Sn2Si3C4Ge [I-4m2]; MACE-MPA-0 (machine-learned potential) (remark: without LO-TO splitting); maximum zone-center phonon frequency (no LO-TO splitting): 622 1/cm
NbPt2 [Cmcm]; HSE06 (remark: without LO-TO splitting); maximum zone-center phonon frequency (no LO-TO splitting): 210 1/cm
Pd4AuIn [C2/m], at 3 GPa; PET-MAD-S 1.6 (machine-learned potential) (remark: without LO-TO splitting); maximum zone-center phonon frequency (no LO-TO splitting): 199 1/cm
Ga3Al2P2Sb3 [R3m], -0.5% biaxial strain in the (0001) plane; PET-OMAD-S (machine-learned potential) (remark: without LO-TO splitting); maximum zone-center phonon frequency (no LO-TO splitting): 371 1/cm
Ba2FeInO6 [Fm-3m]; HSEsol (remark: not the ground state; without LO-TO splitting); maximum zone-center phonon frequency (no LO-TO splitting): 722 1/cm
Ca4CuZn [P4/mmm]; PBEsol (remark: without LO-TO splitting); maximum zone-center phonon frequency (no LO-TO splitting): 184 1/cm
Ag2CdSiSSe3 [Cm], -1% biaxial strain in the (001) plane; SevenNet-0 (machine-learned potential) (remark: without LO-TO splitting); maximum zone-center phonon frequency (no LO-TO splitting): 438 1/cm
V2Nb3N5 [P-6m2]; PET-OMat-S (machine-learned potential) (remark: without LO-TO splitting); maximum zone-center phonon frequency (no LO-TO splitting): 668 1/cm
InAl5AsSb5 [P3m1], -1.5% biaxial strain in the (11-20) plane; PBEsol (remark: without LO-TO splitting); maximum zone-center phonon frequency (no LO-TO splitting): 363 1/cm
CsRb2Na3P2 [R-3m]; r2SCAN (remark: without LO-TO splitting); maximum zone-center phonon frequency (no LO-TO splitting): 309 1/cm
Cu3Sc3SiSe8 [P-4], -3.6% biaxial strain in the (001) plane, other dimensions held; r2SCAN (remark: without LO-TO splitting); maximum zone-center phonon frequency (no LO-TO splitting): 425 1/cm
Cu2ZnGeTe4 [I-42m], -4.5% uniaxial strain along [110]; PBEsol (remark: without LO-TO splitting); maximum zone-center phonon frequency (no LO-TO splitting): 227 1/cm
Mg3ZnS4 [I-42m]; PBEsol (remark: without LO-TO splitting); maximum zone-center phonon frequency (no LO-TO splitting): 350 1/cm
TiVW2N2 [Imm2]; PBEsol (remark: without LO-TO splitting); maximum zone-center phonon frequency (no LO-TO splitting): 688 1/cm
Nb2C [P-3m1], -3.6% uniaxial strain along [0001], other dimensions held; HSE06 (remark: without LO-TO splitting); maximum zone-center phonon frequency (no LO-TO splitting): 667 1/cm
CoAl [P6/mmm]; MACE-MPA-0 (machine-learned potential) (remark: without LO-TO splitting); maximum zone-center phonon frequency (no LO-TO splitting): 403 1/cm
SrCaCdGa [F-43m]; HSEsol (remark: without LO-TO splitting); maximum zone-center phonon frequency (no LO-TO splitting): 161 1/cm
Ru2C [Pnnm], on the lattice of Co2C; MACE-MPA-0 (machine-learned potential) (remark: without LO-TO splitting); maximum zone-center phonon frequency (no LO-TO splitting): 956 1/cm
SrAuAs [P6_3/mmc]; PBEsol (remark: without LO-TO splitting); maximum zone-center phonon frequency (no LO-TO splitting): 168 1/cm
Ba2Y2O5 [C2/m], -4.5% uniaxial strain along [100], other dimensions held; PBEsol (remark: without LO-TO splitting); maximum zone-center phonon frequency (no LO-TO splitting): 534 1/cm
LiAgSe [P6_3/mmc]; PBEsol (remark: without LO-TO splitting); maximum zone-center phonon frequency (no LO-TO splitting): 314 1/cm
TiNbTa4 [F-43m], on the lattice of TiNbCr4; PBEsol (remark: without LO-TO splitting); maximum zone-center phonon frequency (no LO-TO splitting): 446 1/cm
Ir5Si [Cmmm]; r2SCAN (remark: without LO-TO splitting); maximum zone-center phonon frequency (no LO-TO splitting): 250 1/cm
Mg4Cd3O7 [I4/mmm]; PET-OMAD-S (machine-learned potential) (remark: without LO-TO splitting); maximum zone-center phonon frequency (no LO-TO splitting): 634 1/cm